First-principles data

| Crystal | System | Functional | Remark | Bulk-to-segregation-site energy difference for the solute, substitutional in bulk NiAl as reference (negative = exothermic segregation) [eV] |
|---|---|---|---|---|
| Σ3 (111)[1-10] symmetric tilt CSL boundary in CsCl-type NiAl with Al substituted by Co | segregation site: most open Al, boundary area per solute atom = 0.57 nm² | DFT-r2SCAN | not checked against measurements | 0.16 |